Calculated properties

When ZrPtSe4 (P2/m) (at a pressure of 3 GPa) is calculated with PBE+D3(BJ), the maximum distance from Se to its first-shell neighbors is 2.670 angstrom and the ΔV/V0 is -6.244 %. When ZrSe3 (P2_1/m) ([100] axis strained uniaxially by -0.75%) is calculated with r2SCAN+D3(BJ), the maximum distance from Se to its first-shell neighbors is 2.868 angstrom and the mean lateral strain ε_lat is 0.096 %. When SnHgSeTe (Pmm2) ([010] axis strained uniaxially by +1.5%) is calculated with r2SCAN, the maximum distance from Se to its first-shell neighbors is 2.928 angstrom and the mean lateral strain ε_lat is -0.573 %. We ran PBE on Cd2Hg2S2TeSe (Pm) ([001] axis strained uniaxially by +2.4%) and found that its maximum distance from Se to its first-shell neighbors is 2.751 angstrom and its mean lateral strain ε_lat is -0.823 %. We ran PBEsol on Cd5HgS3Se3 (Cm) (+3% (001) biaxial strain) and found that its maximum distance from Se to its first-shell neighbors is 2.665 angstrom and its strain component in the direction normal to (001) is -3.870 %. When PdSeS (Pca2_1) (-2% (001) biaxial strain) is calculated with rev-vdW-DF2, the maximum distance from Se to its first-shell neighbors is 2.458 angstrom and the strain component in the direction normal to (001) is 4.909 %. We ran PBEsol on Sc2ZrAs2Se2 (Pmmm) and found that its maximum distance from Se to its first-shell neighbors is 2.683 angstrom. We ran PBEsol on La4O4SSe (P2/m) (+2.4% (001) biaxial strain) and found that its maximum distance from Se to its first-shell neighbors is 3.133 angstrom and its strain component in the direction normal to (001) is -2.116 %.